Simulation summary

transition-state theory on r2SCAN+rVV10 (no better than guessing on published processes) gives the initial uptake of dichlorobis(cyclopentadienyl)hafnium after the inhibitor acetylacetone (enol) (100 Pa; a layer with a one-molecule gap in each cell wherever it stays) on bare W(110) against amorphous Si3N4 having 4.3 NH2 and 4.3 NH sites per nm² (precursor partial pressure 10 Pa) (remark: this method missed its lab check on sticking probabilities; first steps on ideal surfaces, not a film's selectivity; one patch of a glass that a learned potential made; the reference surface relaxed to a lower form; the slab has a lower form; this approach missed its lab check on selectivity; uptake on W(110) may be too high) a log10 of the relative uptake rate on W(110) versus Si3N4 at 150 °C of 8.2 and a log10 of the relative uptake rate on W(110) versus Si3N4 at 250 °C of 7.2.